When an O atom (of a hydroxyl; neighbours Ga at 1.96 Å (which has 4 O), In at 2.27 Å (6 O), In at 2.30 Å (6 O); H at 1.001 Å; 1.0 Å from the defect) at interstitial H (charge +1; as a hydroxyl; nearest metals Zn at 2.4 Å, In at 2.6 Å, Ga at 2.6 Å, In at 2.8 Å and In at 3.1 Å) in amorphous In-Ga-Zn oxide (In:Ga:Zn = 5:1:3) is calculated with r²SCAN ΔSCF (remark: a learned potential made the glass; without the cell's charged background, about 0.2 eV higher per unit of positive charge), the core-level O 1s binding-energy shift (relative to its element's mean in the defect-free film) is 1.65 eV. We ran r²SCAN ΔSCF on an O atom (neighbours Zn at 2.06 Å (which has 4 O), In at 2.09 Å (5 O), In at 2.12 Å (3 O), In at 2.17 Å (5 O); 2.53 Å from the defect) at an O vacancy holding one H (charge -1; as H on metal; the missing O was bonded to 1 In, 1 Ga and 1 Zn; nearest metals Ga at 1.8 Å, Zn at 1.9 Å, In at 2.6 Å, Ga at 2.8 Å and Ga at 3.4 Å) in amorphous InGaZnO4 of low density (5.53 g/cm³) (remark: not checked against measurements; a learned potential made the glass; metals trap two of the electrons, and in HSE06 such forms are almost never as stable as charge +1; without the cell's charged background, about 0.2 eV higher per unit of positive charge) and found that its core-level O 1s binding-energy shift (relative to its element's mean in the defect-free film) is 0.34 eV. We ran HSE06 ΔSCF on r²SCAN geometries on an O atom (of a hydroxyl; neighbours Zn at 2.08 Å (which has 5 O), In at 2.24 Å (5 O), Zn at 2.26 Å (5 O); H at 0.980 Å; 0.98 Å from the defect) at interstitial H (charge -1; as a hydroxyl; nearest metals Zn at 2.5 Å, Zn at 2.6 Å, In at 2.6 Å, In at 2.6 Å and In at 2.8 Å) in amorphous oxide of In and Zn in the atomic ratio 2:1 (remark: a learned potential made the glass; it may ionize in a larger cell; metals trap two of the electrons, and in HSE06 such forms are almost never as stable as charge +1; includes a lasting rearrangement of the glass; without the cell's charged background, about 0.2 eV higher per unit of positive charge) and found that its core-level O 1s binding-energy shift (relative to its element's mean in the defect-free film) is 1.07 eV. We ran HSE06 ΔSCF on an O atom (bonded to 1 Si at 1.66 Å and 2 Al at 1.90 to 1.92 Å; 2.4 Å from the defect's centre; 0.2 Å into the amorphous SiO2 from the interface) at an O vacancy (charge 0; 1.2 Å into the amorphous Al2O3 from the interface) in a stack of a-Al2O3/a-SiO2 stack (remark: atoms' shifts narrowly missed their lab check; one small model of the interface) and found that its core-level O 1s binding-energy shift (relative to the same atom without the defect) is -0.01 eV. When an O-for-Se substitution adjacent to a W vacancy in 2H-tungsten diselenide (2H polytype, at the measured lattice, charge -2, atom: O with 2 W at 1.95 to 1.97 Å, part of the defect) is calculated with PBEsol ΔSCF on r²SCAN geometries (remark: such values missed their lab check; the ground state's spin is unsure; less sure, as charge may have moved towards the hole), the core-level O 1s binding-energy shift (relative to O on Se's site at charge 0) is -1.74 eV. When an O atom (bonded to 3 Al at 1.77 to 1.87 Å; 2.4 Å from the defect's centre; 5.3 Å into the amorphous Al2O3 from the interface) at an O vacancy (charge 0; 5.2 Å into the amorphous Al2O3 from the interface) in a stack of a-Al2O3/a-InGa3Zn2O8 stack is calculated with r²SCAN ΔSCF on HSE06 geometries (remark: atoms' shifts narrowly missed their lab check; one small model of the interface; includes this model's interface dipole), the core-level O 1s binding-energy shift (relative to the mean line inside the amorphous InGa3Zn2O8 without the defect) is 0.12 eV. When an O atom (of a hydroxyl; neighbours Ga at 1.94 Å (which has 5 O), In at 2.18 Å (5 O); H at 0.965 Å; 0.96 Å from the defect) at interstitial H (charge -1; as a hydroxyl; nearest metals Ga at 2.4 Å, Ga at 2.7 Å, In at 2.7 Å, Ga at 2.9 Å and Ga at 3.6 Å) in amorphous oxide of In and Ga in the atomic ratio 1:5 is calculated with r²SCAN ΔSCF (remark: a learned potential made the glass; metals trap two of the electrons, and in HSE06 such forms are almost never as stable as charge +1; includes a lasting rearrangement of the glass; without the cell's charged background, about 0.2 eV higher per unit of positive charge), the core-level O 1s binding-energy shift (relative to its element's mean in the defect-free film) is 0.80 eV. We ran PBEsol ΔSCF on r²SCAN+rVV10 geometries on an O atom (in C4H10AlO; bonded to C and Al, and to Si of the surface) of reacted AlMe2(OiPr) (split into C4H10AlO (on Si) and CH3 (on Si)) on clean (100) surface of silicon with p(2×2) ordering of buckled dimers (adsorbed at an areal density of 0.85/nm²) (remark: not checked against measurements; other products may be lower) and found that its core-level O 1s binding-energy shift (relative to O bonded to C and Al in gaseous AlMe2(OiPr)) is 1.23 eV. When an O atom (bonded to 1 H at 0.97 Å, 1 Si at 1.71 Å and 1 Hf at 2.17 Å; bonded to the added H; 1.4 Å into the amorphous SiO2 from the SiO2/HfO2 interface nearest the channel's lower face) at interstitial H (charge +1; 1.5 Å into the amorphous SiO2 from the SiO2/HfO2 interface nearest the channel's lower face) in a stack of (110) silicon with HfO2 over an interlayer of SiO2 is calculated with r²SCAN ΔSCF on HSE06 geometries (remark: atoms' shifts narrowly missed their lab check; one small model of the interface; a final state kept from drawing electrons into an empty level), the core-level O 1s binding-energy shift (relative to the mean line inside the amorphous SiO2 on the channel's upper face without the defect) is 2.63 eV. We ran r²SCAN ΔSCF on HSE06 geometries on an O atom (bonded to 3 Si at 1.74 to 1.83 Å; 1.8 Å from the defect's centre; 6.1 Å into the amorphous SiO2 from the interface) at a Si dangling bond (backed by three O) (charge +1; 4.3 Å into the amorphous SiO2 from the interface) in a stack of SiO2/Si(001) (model 4) (remark: atoms' shifts narrowly missed their lab check; one small model of the interface; a final state kept from drawing electrons into an empty level) and found that its core-level O 1s binding-energy shift (relative to the mean line inside the amorphous SiO2 without the defect) is 2.80 eV. We ran HSE06 ΔSCF on r²SCAN geometries on an Al vacancy adjacent to an O vacancy in alpha-alumina (charge -1, atom: O with 3 Al at 1.74 to 1.84 Å, 2.0 Å from the defect) (remark: such values missed their lab check) and found that its core-level O 1s binding-energy shift (relative to the perfect crystal) is -1.84 eV. When an O atom (bonded to 2 Si at 1.58 to 1.60 Å with an angle of 164°; 5.9 Å into the amorphous SiO2 from the interface) in a stack of amorphous HfO2 on amorphous SiO2 (model 2) is calculated with HSE06 ΔSCF (remark: atoms' shifts narrowly missed their lab check; one small model of the interface; includes this model's interface dipole), the core-level O 1s binding-energy shift (relative to the mean line inside the amorphous HfO2) is 1.89 eV. We ran HSE06 ΔSCF on an O atom (bonded to 3 Al at 1.75 to 1.97 Å; 2.4 Å from the defect's centre; 2.4 Å into the amorphous Al2O3 from the interface) at interstitial H (charge -1; 2.3 Å into the amorphous Al2O3 from the interface) in a stack of o-Hf0.5Zr0.5O2(100)/a-Al2O3 heterostructure (remark: atoms' shifts narrowly missed their lab check; one small model of the interface; the alloy is an ordered stand-in; includes a wider rearrangement of the stack; atoms move off their sites; includes this model's interface dipole) and found that its core-level O 1s binding-energy shift (relative to the mean line inside the orthorhombic Hf0.5Zr0.5O2 without the defect) is -0.60 eV. When S on O's site next to a vacancy of Si in alpha-quartz SiO2 in P3221 (charge 0, atom: O with 2 Si at 1.63 to 1.78 Å, 1.7 Å from the defect) is calculated with PBEsol ΔSCF on r²SCAN geometries (remark: such values missed their lab check), the core-level O 1s binding-energy shift (relative to the perfect crystal) is -1.25 eV. When Be on In's site in bixbyite In2O3 in Ia-3 (charge -1, on the In site with 6 O at 2.13 to 2.23 Å, atom: O with 3 In at 2.06 to 2.14 Å, 3.1 Å from the defect) is calculated with r²SCAN ΔSCF (remark: such values missed their lab check), the core-level O 1s binding-energy shift (relative to the perfect crystal) is -1.15 eV, the initial-state part of the O 1s shift (relative to the perfect crystal) is -1.19 eV and the final-state (screening) part of the O 1s shift (relative to the perfect crystal) is 0.04 eV. When an O atom (bonded to 3 Si at 1.75 to 1.83 Å; 4.5 Å from the defect's centre; 3.3 Å into the amorphous SiO2 from the interface at the Si face (0001) of 4H-SiC) at an O vacancy (charge +2; 5.4 Å into the amorphous SiO2 from the interface at the Si face (0001) of 4H-SiC) in a stack of 4H-SiC with a nitrided SiO2 dielectric on its polar faces is calculated with PBEsol ΔSCF on HSE06 geometries (remark: atoms' shifts narrowly missed their lab check; one small model of the interface; atoms move off their sites), the core-level O 1s binding-energy shift (relative to the mean line inside the amorphous SiO2 without the defect) is 2.56 eV, the initial-state part of the O 1s shift (relative to the mean line inside the amorphous SiO2 without the defect) is 3.28 eV and the final-state (screening) part of the O 1s shift (relative to the mean line inside the amorphous SiO2 without the defect) is -0.72 eV. We ran PBEsol ΔSCF on r²SCAN+rVV10 geometries on an O atom (bonded to C and Si, and to Hf of the surface) of intact adsorbed SiMe3(OEt) on amorphous HfO2 bearing 6.7 OH groups per square nanometer (adsorbed at an areal density of 0.84/nm²) (remark: not checked against measurements; one small patch, and a learned potential made the glass) and found that its core-level O 1s binding-energy shift (relative to O bonded to C and Si in gaseous SiMe3(OEt)) is -0.32 eV. When interstitial O in HfZrO4 in Pc (polar orthorhombic phase, Hf and Zr in alternate (001) planes, charge -2, atom: O with 3 Zr at 2.09 to 2.85 Å, 1 Hf at 2.10 Å and 6 O at 2.30 to 2.70 Å, part of the defect) is calculated with HSE06 ΔSCF on r²SCAN geometries (remark: such values missed their lab check), the core-level O 1s binding-energy shift (relative to the mean over O's sites in the perfect crystal) is -1.17 eV. When an O atom (neighbours Ga at 1.82 Å (which has 4 O), Zn at 1.93 Å (4 O), Zn at 1.97 Å (4 O); 3.84 Å from the defect) at an O vacancy holding one H (charge -1; as H on metal; the missing O was bonded to 2 In and 1 Ga; nearest metals Ga at 1.8 Å, In at 2.2 Å, In at 2.4 Å, Ga at 3.4 Å and Zn at 3.5 Å) in amorphous In-Ga-Zn oxide (In:Ga:Zn = 3:1:2) is calculated with HSE06 ΔSCF on r²SCAN geometries (remark: not checked against measurements; a learned potential made the glass; it may ionize in a larger cell; metals trap two of the electrons, and in HSE06 such forms are almost never as stable as charge +1; without the cell's charged background, about 0.2 eV higher per unit of positive charge), the core-level O 1s binding-energy shift (relative to its element's mean in the defect-free film) is -0.40 eV. When an O atom (bonded to 3 Sn at 2.04 to 2.11 Å; 5.7 Å into the rutile SnO2 from the interface) in a stack of amorphous SiO2 on rutile SnO2(101) is calculated with r²SCAN ΔSCF on HSE06 geometries (remark: atoms' shifts narrowly missed their lab check; one small model of the interface), the core-level O 1s binding-energy shift (relative to the mean line inside the rutile SnO2) is -0.20 eV. We ran PBEsol ΔSCF on r²SCAN geometries on an O atom (bonded to 1 W at 2.05 Å and 2 Zr at 2.14 to 2.19 Å; 2.6 Å from the defect's centre; 2.0 Å into the orthorhombic Hf0.5Zr0.5O2 from the electrode's outer plane that the polarization points towards) at H on O's site (1.1 Å outside the electrode's outer plane that the polarization points towards) in a stack of W(001)/o-Hf0.5Zr0.5O2/W(001) capacitor with an excess of 6.0 O/nm² (remark: atoms' shifts narrowly missed their lab check; one small model of the interface; the stack has a lower, rebuilt form; includes a wider rearrangement of the stack) and found that its core-level O 1s binding-energy shift (relative to the same atom without the defect) is 0.35 eV, its initial-state part of the O 1s shift (relative to the same atom without the defect) is 0.49 eV and its final-state (screening) part of the O 1s shift (relative to the same atom without the defect) is -0.14 eV. When interstitial O next to interstitial O in monoclinic ZrO2 in P21/c (charge -2, atom: O with 1 O at 1.44 Å and 4 Zr at 2.09 to 2.74 Å, part of the defect) is calculated with PBEsol ΔSCF on r²SCAN geometries (remark: such values missed their lab check), the core-level O 1s binding-energy shift (relative to the mean over O's sites in the perfect crystal) is 1.24 eV. We ran HSE06 ΔSCF on an O atom (bonded to 1 Ga at 1.83 Å, 1 Zn at 2.03 Å and 1 In at 2.15 Å; 2.7 Å from the defect's centre; 3.9 Å into the amorphous InGaZnO4 from the interface) at an O vacancy with added H (charge +3; 1.8 Å into the amorphous InGaZnO4 from the interface) in a stack of a-SiO2/a-InGaZnO4 stack (remark: atoms' shifts narrowly missed their lab check; one small model of the interface; includes a wider rearrangement of the stack; atoms move off their sites; the passivant doesn't stay bonded at the defect) and found that its core-level O 1s binding-energy shift (relative to the mean line inside the amorphous InGaZnO4 without the defect) is 0.52 eV. We ran RPBE ΔSCF on r²SCAN+rVV10 geometries on an O atom (bonded to H and C) of intact adsorbed HCOOH on bare Cu(111) (coverage 1.14 per nm²) (remark: not checked against measurements) and found that its core-level O 1s binding-energy shift (relative to O bonded to H and C in gaseous HCOOH, after adding the adsorbate-free surface's work function) is -2.51 eV. When an O atom (bonded to 1 Si at 1.66 Å and 1 P at 1.66 Å with an angle of 152°; bonded to the added P; 0.1 Å into the Si0.75Ge0.25 from the Si0.75Ge0.25/SiO2 interface at the channel's upper face) at a Si dangling bond (backed by one Ge, one O and one Si) with P in place of the Si (charge 0; 0.5 Å into the Si0.75Ge0.25 from the Si0.75Ge0.25/SiO2 interface at the channel's upper face) in a stack of HfO2/SiO2/Si0.75Ge0.25(001) (channel strained to Si) is calculated with PBEsol ΔSCF on HSE06 geometries (remark: atoms' shifts narrowly missed their lab check; one small model of the interface; the alloy is an ordered stand-in), the core-level O 1s binding-energy shift (relative to the same atom without the defect) is 0.10 eV, the initial-state part of the O 1s shift (relative to the same atom without the defect) is 0.32 eV and the final-state (screening) part of the O 1s shift (relative to the same atom without the defect) is -0.22 eV. When an O atom (neighbours Ga at 1.82 Å (which has 4 O), Zn at 1.99 Å (4 O), In at 2.06 Å (5 O)) in In-Ga-Zn oxide (amorphous, 2:1:2 metal atomic ratio) (non-defective cell, melt-quench realization 1) is calculated with HSE06 ΔSCF on r²SCAN geometries (remark: not checked against measurements; a learned potential made the glass), the core-level O 1s binding-energy shift (relative to its element's mean in the defect-free film) is -0.10 eV. We ran PBEsol ΔSCF on r²SCAN+rVV10 geometries on an O atom (in Cl2MoO; bonded to Mo, and to W of the surface) of the adsorbed product of the step MoO2Cl2 → MoOCl2* + O* on bare W(110) (coverage 0.88 per nm²) (remark: not checked against measurements; the product may have lower forms) and found that its core-level O 1s binding-energy shift (relative to O bonded to Mo in gaseous MoO2Cl2, after adding the adsorbate-free surface's work function) is -3.30 eV. When a Ga-for-Al substitution adjacent to an O-for-N substitution in wurtzite aluminum nitride (charge +1, atom: O with 3 Al at 1.92 to 1.94 Å and 1 Ga at 2.09 Å, part of the defect) is calculated with PBEsol ΔSCF on r²SCAN geometries (remark: such values missed their lab check), the core-level O 1s binding-energy shift (relative to O on N's site at charge +1) is -0.25 eV. When an O atom (neighbours Zn at 1.91 Å (which has 4 O), In at 2.16 Å (5 O), In at 2.24 Å (6 O), In at 2.33 Å (6 O)) in amorphous In-Ga-Zn oxide (In:Ga:Zn = 3:2:1) (defect-free, quenched sample 2) is calculated with LAK ΔSCF on r²SCAN geometries (remark: not checked against measurements; a learned potential made the glass), the core-level O 1s binding-energy shift (relative to its element's mean in the defect-free film) is -0.03 eV. We ran r²SCAN ΔSCF on HSE06 geometries on an O atom (bonded to 2 Hf at 1.98 to 1.99 Å with an angle of 128°; 2.5 Å into the amorphous HfO2 from the interface) in a stack of HfO2 on Si(001) (remark: atoms' shifts narrowly missed their lab check; one small model of the interface) and found that its core-level O 1s binding-energy shift (relative to the mean line inside the amorphous HfO2) is -0.40 eV. We ran PBEsol ΔSCF on HSE06 geometries on an O atom (bonded to 3 Hf at 2.04 to 2.15 Å; 4.3 Å into the amorphous HfO2 from the interface) in a stack of amorphous HfO2 on amorphous In3GaZn2O8 (remark: atoms' shifts narrowly missed their lab check; one small model of the interface; includes this model's interface dipole) and found that its core-level O 1s binding-energy shift (relative to the mean line inside the amorphous In3GaZn2O8) is -0.05 eV, its initial-state part of the O 1s shift (relative to the mean line inside the amorphous In3GaZn2O8) is -0.33 eV and its final-state (screening) part of the O 1s shift (relative to the mean line inside the amorphous In3GaZn2O8) is 0.28 eV. We ran r²SCAN ΔSCF on an O atom (neighbours Ga at 1.83 Å (which has 4 O), Ga at 1.90 Å (4 O), Ga at 2.06 Å (5 O); 2.39 Å from the defect) at an O vacancy holding one H (charge +1; as H on metal; the missing O was bonded to 4 Ga; nearest metals Ga at 1.8 Å, Ga at 2.1 Å, Ga at 2.2 Å, Ga at 2.3 Å and Ga at 3.4 Å) in amorphous Ga2O3 (a-Ga2O3) (remark: not checked against measurements; a learned potential made the glass; without the cell's charged background, about 0.2 eV higher per unit of positive charge) and found that its core-level O 1s binding-energy shift (relative to its element's mean in the defect-free film) is 0.38 eV.